First-principles data

Crystal	Symmetry	System	Method	Remark	Result
rhombohedral ScWN3	No. 161	W vacancy (VW), in equilibrium with the competing phases the host would decompose into	r2SCAN with HSE06 band edges	further charges may be stable	formation energy ΔEf with the Fermi level at the center of the bandgap 3.11 eV
orthorhombic MgZnRhO4 (011)	No. 74	terminated by Rh over Zn and, on the other side, terminated by Zn over 3 O	DFT (r2SCAN)	-	avg. surface energy γs 2.23 J m-2; average of the principal surface stresses (mean of both faces, tension positive) -1.7 N/m
Cu2MgSiS4	I-42m	(103) surface, ending in Cu over S, from the bulk band edges	hybrid DFT (HSE06)	-	conduction band minimum below the vacuum level 3.05 eV
alpha-quartz SiO2	P3221	As on Si's site next to C on O's site	PBE0	As_Si–C_O(+1) can rearrange into a lower defect; As_Si–C_O can rearrange into a lower defect	complex binding energy (positive if bound) for As_Si[+1] + C_O[0] -> (As_Si-C_O)[+1] 1.89 eV
powellite (CaMoO4)	-	Mo-on-Ca antisite (MoCa), under the most favorable growth conditions for the defect	r2SCAN with HSE06 band edges	further charges may be stable	formation energy ΔEf with the Fermi level at the center of the bandgap 1.40 eV
orthorhombic ScAsS3	No. 62	Ge on the As site (GeAs), under the most favorable growth conditions for the defect	r2SCAN+rVV10 with HSE06 band edges	further charges may be stable	formation energy ΔEf with the Fermi level at the center of the bandgap 0.70 eV
monoclinic La3Ga4Al7	No. 12	neutral La vacancy (VLa), Wyckoff 4i, x = 0.32, y = 0, z = 0.31, lanthanum-rich growth	DFT (r2SCAN)	-	unrelaxed defect formation energy 3.34 eV
tetragonal CuAlTe2	No. 122	-	r2SCAN+rVV10	-	enthalpy of formation -0.40 eV per atom
YPS4	I41/acd	Cr on Y's site, site 8a at 0 0.25 0.38, in the growth that favours it most	r2SCAN with HSE06 band edges	further charges may be stable	defect formation energy at the valence band maximum (q = +4) 1.73 eV; defect formation energy at the valence band maximum (q = +3) 1.85 eV; defect formation energy at the valence band maximum (q = +2) 1.17 eV; defect formation energy at the valence band maximum (q = +1) 1.31 eV; defect formation energy at the valence band maximum (q = 0) 1.54 eV; defect formation energy at the valence band maximum (q = -1) 3.26 eV
tetragonal CuAlGeS4	No. 82	Ga on the Ge site (GaGe)	r2SCAN with HSE06 band edges	further charges may be stable	emission bandwidth at 300 K for electron capture by a center of charge 0 0.25 eV
orthorhombic Ba2CaPd3O6	No. 69	Co on the Pd site (CoPd), 8g (0.33, 0, 0)	r2SCAN with HSE06 band edges	-	emission bandwidth at 300 K for electron capture by a center of charge +1 0.55 eV
Rb2ThF6	P-62m	Th on Rb's site	r2SCAN with HSE06 band edges	-	zero-phonon energy for hole capture at a centre of charge +2 7.23 eV; lattice reorganization energy λ (h⁺ capture, initial q = +2) 0.83 eV; mean phonon energy ħω for hole capture at q = +2 48 meV; lower bound on the Huang–Rhys factor S for hole capture in charge state +2 17.1; classical hole capture barrier from the configuration coordinate diagram (initial charge +2) 12.39 eV; photoluminescence peak energy for radiative recombination of a valence-band hole with the defect in charge state +2 6.40 eV